Crystal & Space group & Case & Method & Remark & Result \\
\hline
monoclinic HfVMnSi2 & C2/m & - & r²SCAN & - & mean atomic volume 14.5 Å^3/atom \\
tetragonal AgIn2PTe2 & I-4m2 & - & PET-OMAD-S (machine-learned potential) & - & bulk modulus B0 50 GPa \\
NiAs-type SnCu & - & As-for-Cu substitution, site fraction 1/16 & r2SCAN+SOC & doubtful: it includes the strain energy of another functional's geometry & substitution energy E_sub 0.85 eV \\
tetragonal Y2Co2Ga & P4/mbm & neutral Ga monovacancy, 30-atom supercell, elemental reference states & r2SCAN+rVV10 & - & formation energy 2.48 eV \\
(11-20) hexagonal BaCeN2 surface & P6_3/mmc & 3.6-Å-thick slab & MACE-MPA-0 (machine-learned potential) & doubtful & γ_surf 0.30 J/m^2 \\
rhombohedral Al2B4N5As & R3 & Cd-for-Al substitution (site 2 of 2), site fraction 1/8 & r2SCAN+D3(BJ) & - & total magnetization of the cell 1 Bohr magnetons; largest on-site spin moment 0.119 Bohr magnetons \\
Ta3V2Mo3 & Immm & (010) surface, 11.2 Å film & HSE & - & electron work function 4.85 eV \\
(010) orthorhombic CeSi surface & Pnma & 5.8-Å-thick slab & MACE-MPA-0 (machine-learned potential) & - & γ_surf 1.00 J/m^2 \\